rev-vdW-DF2 gives Mo(cyclo-CCHCHCHCH)(CH₂CHCH₂)(CO)₂* → Mo(CH₂CHCH₂)(CO)₂* + cyclo-CCHCHCHCH* on Mo(110) a length of the breaking Mo-C bond in the transition state of 2.35 Å, an abs(ν_imag) at the TS, rigid slab of 52 cm^-1, a net QTAIM charge on the adsorbate in the transition state of -2.72 e and a ΔE_ZPE‡ for the forward reaction of -0.01 eV.